Computed values

PtPd3 (#166)
functional: PET-OMat-S (machine-learned potential)
volume: 15.3 Å³/atom